Calculated properties

r²SCAN+rVV10 run on CdRbCl3 (Pnma, no. 62) finished: effective mass of holes in the a direction = 3.0 mₑ, hole eff. mass (b direction) = 3.6 mₑ, c-axis hole effective mass = 9.2 mₑ
r²SCAN run on Ba3MoO6 (R-3) finished: basal-plane hole effective mass = 7.6 mₑ, c-axis hole effective mass = 11 mₑ
r²SCAN+U run on Cs2PbCo3F12 (P-1) finished: hole eff. mass (2° from [101]) = 3.5 mₑ, hole eff. mass (5° from [10−1]) = 25 mₑ
r²SCAN+U+rVV10 run on RbGeVI6 (P312, no. 149) finished: basal-plane hole effective mass = 1.6 mₑ, c-axis hole effective mass = 6.4 mₑ
r²SCAN run on Ag2BaS2 (I4/mmm, no. 139) finished: basal-plane hole effective mass = 1.4 mₑ, c-axis hole effective mass = 0.84 mₑ
r²SCAN+rVV10 run on GaZnNaBr4 (P2_1/m, no. 11) finished: hole mass 7° off the c-axis = 0.65 mₑ, m_h* (7° from a*) = 1.3 mₑ, hole eff. mass (b direction) = 2.0 mₑ
r²SCAN run on Zn3TeS2 (Cc, no. 9) finished: effective hole mass along a direction tilted 7° from the normal to the a–b plane = 0.27 mₑ, effective mass of holes at 7° to the a-axis = 1.9 mₑ, hole eff. mass (b direction) = 2.3 mₑ
r²SCAN+rVV10 run on C4H16Br6N2Sn (Pnnm, no. 58) finished: c-axis hole effective mass = 0.61 mₑ, effective mass of holes in the a direction = 28 mₑ